Computed values

tetragonal ordered Hf0.5Zr0.5Si (space group P4/mmm, no. 123), +3% [100] uniaxial strain | SevenNet-l3i5 (machine-learned potential) | E_strain: 2.674 meV atom⁻¹ | uniaxial stress (+ tensile, − compressive): 1.513 GPa
monoclinic K2CeAg2S4 (potassium cerium silver sulfide) (space group C2/m, no. 12), [001] axis strained by -4.5%, remaining dimensions unchanged | PET-OMat-S+D3(BJ) (machine-learned potential) | E_strain: 10.08 meV atom⁻¹ | uniaxial stress (+ tensile, − compressive): -3.193 GPa
hexagonal CaAuSb (calcium gold antimonide) (space group P6_3mc, no. 186), +2.4% biaxial strain parallel to (10-10), zero out-of-plane strain | r2SCAN-L | E_strain: 8.352 meV atom⁻¹ | average in-plane stress (σ_xx + σ_yy)/2 (tensile > 0): 2.345 GPa
monoclinic ordered GaSe0.5S0.5 (space group Cm, no. 8), -2% [100] uniaxial strain | rev-vdW-DF2 (remark: doubtful: it relaxed to a cell whose proportions differ from the given one's by over 8%) | E_strain: 1.671 meV atom⁻¹ | uniaxial stress (+ tensile, − compressive): -1.215 GPa
PdCu2Al3 (space group P4/mmm), -1.6% biaxial strain in the (001) plane | EAM (force field) (remark: doubtful: it relaxed to a cell whose proportions differ from the given one's by over 8%) | E_strain: 2.100 meV atom⁻¹ | average in-plane stress (σ_xx + σ_yy)/2 (tensile > 0): -1.297 GPa
cubic WSi (tungsten silicide) (space group P2_13, no. 198), +1.5% [111] uniaxial strain | PET-MAD-S 1.6 (machine-learned potential) | E_strain: 3.247 meV atom⁻¹ | uniaxial stress (+ tensile, − compressive): 4.869 GPa
ilmenite-type ZnGeO3 (space group R-3), +4.5% shear strain between [1-100] and [0001] | PET-OMAD-S+D3(BJ) (machine-learned potential) | E_strain: 1.979 meV atom⁻¹ | shear component of the stress tensor: 1.504 GPa
tetragonal Ti-Mo-Ru-Co compound Ti3MoRu3Co (space group P4mm, no. 99), +3% biaxial strain parallel to (100) | DFT-HSE06 (remark: doubtful) | E_strain: 34.34 meV atom⁻¹ | average in-plane stress (σ_xx + σ_yy)/2 (tensile > 0): 12.50 GPa
monoclinic Sr3Mg2P4 (strontium magnesium phosphide) (space group C2/m, no. 12), +1% biaxial strain parallel to (100) | DFT-PBEsol | E_strain: 1.567 meV atom⁻¹ | average in-plane stress (σ_xx + σ_yy)/2 (tensile > 0): 1.130 GPa
monoclinic FeNb2S6 (iron niobium sulfide) (space group Cm, no. 8), -0.8% [010] uniaxial strain | rVV10 | E_strain: 0.508 meV atom⁻¹ | uniaxial stress (+ tensile, − compressive): -1.090 GPa
monoclinic ThZrTiO6 (thorium zirconium titanium oxide) (space group Cm, no. 8), +0.8% [100] uniaxial strain | DFT-r2SCAN | E_strain: 0.456 meV atom⁻¹ | uniaxial stress (+ tensile, − compressive): 1.293 GPa
orthorhombic Nb-Au compound Nb4Au (space group Fmmm, no. 69), -2.4% [001] uniaxial strain | PET-OMAD-S (machine-learned potential) | E_strain: 3.700 meV atom⁻¹ | uniaxial stress (+ tensile, − compressive): -2.817 GPa
rhombohedral Mg2Hg3Zn2Te7 (magnesium mercury zinc telluride) (space group R3m, no. 160), -1.5% biaxial strain parallel to (10-10) | DFT-r2SCAN | E_strain: 3.273 meV atom⁻¹ | average in-plane stress (σ_xx + σ_yy)/2 (tensile > 0): -1.036 GPa
orthorhombic Mg2TiSiN4 (space group Pmn2_1, no. 31), +1.5% biaxial strain parallel to (001), zero out-of-plane strain | PET-MAD-S 1.6 (machine-learned potential) | E_strain: 5.927 meV atom⁻¹ | average in-plane stress (σ_xx + σ_yy)/2 (tensile > 0): 5.338 GPa
orthorhombic Pt-Ni compound Pt7Ni5 (space group Pmm2, no. 25), +2% biaxial strain parallel to (010) | MEAM (force field) | E_strain: 9.639 meV atom⁻¹ | average in-plane stress (σ_xx + σ_yy)/2 (tensile > 0): 5.713 GPa
tetragonal GaAl4N2P3 (space group I-4m2, no. 119), +0.5% [001] uniaxial strain | TM | E_strain: 0.097 meV atom⁻¹ | uniaxial stress (+ tensile, − compressive): 0.412 GPa